| Formula | Symmetry | Case | Theory | Remark | Result | observed |
|---|---|---|---|---|---|---|
| Co2ClI5 | Amm2, no. 38 | - | rev-vdW-DF2 | - | formation energy -0.49 eV/atom | - |
| C16H2Br2F10N4 | P-1 | at 2 GPa | rVV10 | doubtful | hole mass (harmonic mean over directions) 2.820 m_e | - |
| Hf2ZrNbS8 | P3m1, no. 156 | - | vdW-DF2 | - | density of states within about 0.4 eV of the Fermi level 0.235 states/eV per atom | - |
| GaAlPAs | Pmm2, no. 25 | at 1.5 GPa | GW (G₀W₀@r2SCAN) | - | calculated smallest direct gap 2.222 eV | - |
| Cs2LiNF6 | Fm-3m, no. 225 | at 3 GPa | r2SCAN meta-GGA | - | lowest optical phonon at the zone centre (negative if imaginary) -358.4 cm⁻¹ | - |
| nickel | Fm-3m, no. 225 | - | r2SCAN meta-GGA | - | elastic Debye temperature 511.6 K | Debye temperature = 390 K (295 K) |
| Cu4Co3IrTe8 | R-3m, no. 166 | - | DFT (PBEsol) | - | bulk modulus 71 GPa | - |
| Ag3AlS4 | Pc, no. 7 | - | PBEsol+D3 | - | calculated band gap 0.00 eV | - |
| carbonyl sulfide | R3m, no. 160 | at 4.5 GPa | r2SCAN-L | - | mean electron effective mass 1.49 m_e | - |
| BiMoN3 | Ama2, no. 40 | +1% [100] uniaxial strain | r2SCAN meta-GGA | - | volume 15.7 Å³/atom | - |
| BaVO3 | Pm-3m | -1.5% uniaxial strain along [111] | DFT-LDA | - | density of states within about 0.2 eV of the Fermi level 0.328 states/eV per atom | - |
| Na4UO5 | I4/m | +2.25% uniaxial strain along [001], other dimensions held | DFT (PBEsol) | - | static dielectric constant 12.6 | - |